Calculated properties

- clean (100) facet of MgO, ordered monolayer of the alcohol C4H10O (R-OH → RO* + H*, R = butyl, H* on a surface anion): optB88-vdW on rev-vdW-DF2 geometries (remark: this kind of calculation missed its lab check; at one density or more, protons moved, so the layer isn't quite the equation's product) surface coverage that minimizes the energy per molecule (out of 3.25, 3.79 and 4.55) 3.25 molecules/nm²
- clean (10-10) facet of AlN, ordered monolayer of the thiol C7H8S (R-SH → RS* + H*, R = benzyl, H* on a surface anion): r2SCAN+rVV10 on rev-vdW-DF2 geometries (remark: this kind of calculation missed its lab check) surface coverage that minimizes the energy per molecule (out of 2.59, 3.24 and 4.32) 2.59 molecules/nm²
- uncovered β-Mo2N (001) surface, ordered monolayer of the thiol C12H26S (R-SH → RS* + ½ H2, R = dodecyl): rev-vdW-DF2 (remark: this kind of calculation missed its lab check; r2SCAN+rVV10's magnetism here may be an artefact) energetically most favourable coverage on a per-molecule basis, of 3.69 and 5.54 3.69 molecules/nm²
- pristine Rh(111), ordered monolayer of the alcohol C10H5F17O (R-OH → RO* + ½ H2, R = 1H,1H,2H,2H-perfluorodecyl): r2SCAN+rVV10 on rev-vdW-DF2 geometries (remark: this kind of calculation missed its lab check) surface coverage that minimizes the energy per molecule (out of 2.3, 2.68 and 3.22) 3.22 molecules/nm²